According to DFT-PBEsol, Ag2SeS (R-3m) has a formation enthalpy of -0.01 eV atom⁻¹. At the DFT-r2SCAN level, phoenicochroite (Pb<sub>2</sub>CrO<sub>5</sub>) ([100] axis strained uniaxially by +1.6%) shows a longest center-to-vertex distance in the Cr coordination polyhedron of 1.655 Å and a mean ε<sub>trans</sub> of -0.459 %. At the DFT-PBEsol level, VTa (P-3m1) shows a formation enthalpy of 0.36 eV atom⁻¹. According to PBE+D4, AlGa<sub>2</sub>Sb<sub>3</sub> (#156) has a mean atomic volume of 28.8 Å³ per atom. According to HSE06@PBE, a sheet of MoSeTe has a computed band gap of 1.73 eV. At the SevenNet-l3i5 (machine-learned potential) level, ordered Mg<sub>0.2</sub>Zn<sub>0.8</sub>Se (#160) shows a formation enthalpy of -0.82 eV atom⁻¹. At the DFT-r2SCAN level, TiCo (Pm-3m) (at 4 GPa) shows a mean atomic volume of 13.0 Å³ per atom. At the SevenNet-0+D3(BJ) (machine-learned potential) level, ordered AlSe<sub>0.5</sub>S<sub>0.5</sub> (#160) shows a VRH shear modulus G of 13.28 GPa, a Young's modulus (Voigt–Reuss–Hill average) of 32.70 GPa, a C<sub>11</sub> of 69.29 GPa, a C<sub>12</sub> of 21.88 GPa, a C<sub>13</sub> of -1.81 GPa and a C<sub>33</sub> of 31.34 GPa. At the DFT (LDA) level, GaNaO<sub>2</sub> (#33) shows a computed lowest direct bandgap of 2.948 eV. At the DFT-PBE level, magnesite (MgCO<sub>3</sub>) ([11-20] axis strained uniaxially by +1.2%) shows a unit cell dimension a of 4.689 Å, a cell parameter along the c axis of 15.13 Å, a volumetric mass density of 2.895 g/cm^3, an average nearest-neighbor distance ⟨d<sub>NN</sub>⟩ of 1.463 Å, a d<sub>min</sub>(Mg–first shell) of 2.122 Å and a longest center-to-vertex distance in the Mg coordination polyhedron of 2.144 Å. In experiments on unstrained MgCO3 (magnesite, R-3c), a = 4.633, c = 15.016 Å and the density is 3 g/cm³. According to PET-OMAD-S+D3(BJ) (machine-learned potential), BiSb<sub>3</sub>Se<sub>3</sub>Te<sub>3</sub> (#160) (-0.75% (001) biaxial strain) has a mean atomic volume of 27.5 Å³ per atom. According to PBE+U, Pd<sub>2</sub>KAs<sub>2</sub> (#123) has a DOS near E<sub>F</sub> (about ±0.2 eV) of 0.631 states/eV per atom.